Calculated properties

Q: What does PBE0 give for the (In_Ga–F_O) defect complex in β-gallium oxide?
A: The E_b (F_O⁺¹ + In_Ga⁰ → (F_O–In_Ga)⁺¹, positive = bound) is 0.00 eV.

Q: What does r2SCAN with HSE06 band edges give for Al_Ga in rhombohedral GaAl3O6 (space group R-3, No. 148) (Δμ at the growth limit of lowest defect ΔH_f) (remark: Its formation energy is below zero at every Fermi level, so either the crystal takes up this defect in bulk, or a competing phase that would limit it isn't listed)?
A: The ΔE_f(q = 0) with the Fermi energy at the VBM is -0.18 eV and the ΔE_f(q = -2) with the Fermi energy at the VBM is 14.03 eV.

Q: What does r2SCAN with HSE06 band edges give for V_Sb in trigonal Sr3Ga3SbSi2O14 (space group P321, No. 150)?
A: The number of unpaired electrons in the +1 charge state is 2, the number of unpaired electrons in the 0 charge state is 1, the number of unpaired electrons in the -1 charge state is 0.00, the number of unpaired electrons in the -2 charge state is 1, the number of unpaired electrons in the -3 charge state is 0.00 and the number of unpaired electrons in the -4 charge state is 1.

Task: estimate the r2SCAN with HSE06 band edges result for Mg_Ge in post-perovskite magnesium metagermanate (remark: further charges may be stable).
Answer: number of unpaired electrons in the -1 charge state 1 and number of unpaired electrons in the -2 charge state 0.00

Q: What does r2SCAN give for a tetragonal YbIrIn5(100) slab (space group P4/mmm, No. 123) (top layer a half layer of In, then YbIrIn2)?
A: The work function is 4.05 eV.

Q: What does r2SCAN+rVV10 give for an orthorhombic Ba3O(021) slab (space group Cmme, No. 67) (top layer Ba, then Ba and Ba)?
A: The specific surface energy is 0.31 J m-2.

Q: What does r2SCAN give for the (11-20) surface of Sr4SnO6 (space group R-3c) (ending in 2 Sr over 2 O, from the bulk band edges)?
A: The conduction band minimum below the vacuum level is 0.57 eV.

Q: What does r2SCAN on a learned potential's paths give for migration of the O vacancy in tetragonal BaSr3Ti4O12 (space group P4/mmm, No. 123) (ion charge: -2, path: the easiest that leads in all three directions)?
A: The energy barrier for 3D migration is 1.11 eV.

Q: What does r2SCAN give for the (01-12) surface of Sc2RuZn3 (space group R-3m) (ending in 2 Zn over Sc and, on the other side, ending in Sc over RuZn)?
A: The surface energy averaged over both terminations is 1.65 J m-2 and the mean tensile surface stress τ (in-plane average) is 1.3 N/m.

Q: What does PBE0 give for N on O's site next to Si on Ge's site in rutile GeO2 (space group P42/mnm) (remark: N_O–Si_Ge(+5) may not be converged; N_O–Si_Ge(+4) has rearranged away from the named sites)?
A: The (+5/+4) charge transition level above the VBM is 0.75 eV.

Task: estimate the r2SCAN with HSE06 band edges result for Al_Mo in orthorhombic aluminum molybdate (Wyckoff position 8d at (0.15, 0.1, 0.38)) (remark: further charges may be stable).
Answer: number of unpaired electrons in the -1 charge state 2, number of unpaired electrons in the -2 charge state 1 and number of unpaired electrons in the -3 charge state 0.00

Task: estimate the r2SCAN with HSE06 band edges result for Na_i in hexagonal Na6MgS4 (space group P6_3mc, No. 186) (Δμ at the growth limit of lowest defect ΔH_f).
Answer: defect formation energy with E_F halfway between the VBM and CBM -0.51 eV